DFT results

* Pt3SO3 in R-3c, no. 167: GGA-PBEsol volume 13.9 A^3/atom
* InAl3GaSb5 in Cm, no. 8: r²SCAN volume 30.4 A^3/atom